First-principles data

zinc titanium telluride (Zn₂TiTe₄) (space group P-3m1) by r2SCAN+rVV10 → enthalpy of formation -0.5 eV atom⁻¹
zinc gold indium oxide (Zn₂AuInO₄) (space group R3m) by DFT (r2SCAN) → volume 13 Å³ per atom
SiO₂ (silica) (space group C2), (20-1)-oriented surface by r2SCAN+rVV10 → valence band maximum below the vacuum level 8.6 eV; vs observed: SiO2 (amorphous): ionisation energy 9.4 eV
ZnMnVN3 (space group C2221) by DFT (r2SCAN) → volume 12 Å³ per atom
TiRuTeO₇ (space group P2₁/c) by DFT (r2SCAN) → maximum on-site magnetic moment 0.90 μ_B, volume magnetization μ_0M 0.00 T, ferromagnetic stabilization energy relative to the lowest competing magnetic order -175 meV per magnetic atom
Al2MoO6 (space group P-31m) by DFT (r2SCAN) → enthalpy of formation -2.7 eV atom⁻¹
(AsF₃)(BF₃) (space group P1) by r2SCAN+rVV10 → theoretical E_g (direct) 6.76 eV
TiW intermetallic (space group Fd-3m), (210)-oriented surface by r2SCAN+rVV10 → γ_surf 3.0 J/m²
aluminum rhodium zirconium oxide (AlRhZrO₅) (space group P2₁/c) by DFT (r2SCAN) → enthalpy of formation -2.7 eV atom⁻¹
TiTaBi2 (space group C2/m) by r2SCAN+rVV10 → enthalpy of formation -0.1 eV atom⁻¹
Fe₃O₂F₅ (space group P2₁/c) by hybrid DFT (HSE06) → theoretical E_g (direct) 4.01 eV, ρ_calc 4.18 g cm⁻³, energy relative to competing phases 36 meV atom⁻¹
LiBO₂ (lithium metaborate) (space group I-42d) by diffusion Monte Carlo on cohesion (with LDA's fixed nodes) → E_coh (DMC) 5.93 eV atom⁻¹
BaCu3NbO5 (space group I4mm) by DFT (r2SCAN) → ρ_calc 5.09 g cm⁻³, energy relative to competing phases 292 meV atom⁻¹, cohesion energy 5.13 eV atom⁻¹, density of states at the Fermi level 0.15 per eV per atom
IrPtSnSiSb (space group P2₁/c) by r2SCAN+rVV10 → enthalpy of formation -0.5 eV atom⁻¹
iron cobalt nitride (Fe₃CoN) (space group P4/mmm) by DFT (r2SCAN) → bulk modulus K 199 GPa
MgHfZn₂ intermetallic (space group Cmcm) by DFT (r2SCAN) → ρ_calc 7.73 g cm⁻³, energy relative to competing phases 21 meV atom⁻¹, cohesion energy 2.95 eV atom⁻¹, density of states at the Fermi level 0.52 per eV per atom